AgCu3Ru2S6 [C2/m] was studied in PET-OMAD-S (machine-learned potential) (remark: without LO-TO splitting), where its top zone-centre optical mode equals 422 cm-1.

tetragonal Cs$_{3}$O$_{8}$Ta [I$\bar{4}$2m, tetragonal] (+3% biaxial strain in the (110) plane, other dimensions held) was studied in DFT-LDA, where its E$_{strained}$ − E$_{unstrained}$ equals 5.892 meV per atom and its half-trace of the in-plane stress tensor (compression negative) equals 2.069 GPa.